{"compound": "TlNdS2", "space_group": "R-3m", "system": "carriers: electrons", "method": "PBEsol, with HSE06's band energies", "HSE06 electron DOS effective mass [m₀]": 2.76, "valley factor (electrons)": 3.9}
{"compound": "TlScSe2", "space_group": "R-3m, No. 166", "system": "carriers: electrons", "method": "PBEsol, with HSE06's band energies", "HSE06 electron DOS effective mass [m₀]": 1.92}